First-principles data

BEEF-vdW run on manganese tungsten boride MnW2B4 (Immm) finished: net magnetic moment μ = 0.27 Bohr magnetons per atom
r2SCAN meta-GGA run on Ni3Co3GeSi5 (Pmm2) finished: net magnetic moment μ = 0.14 Bohr magnetons per atom
r2SCAN+rVV10 run on manganese vanadium cobalt germanide Mn2VCo6Ge3 (Immm) finished: net magnetic moment μ = 1.08 Bohr magnetons per atom
DFT-LDA run on (110)-oriented intermetallic MnFe2CoPt2 surface (P4mm), 3.7 Å thick film finished: net magnetic moment μ = 2.00 Bohr magnetons per atom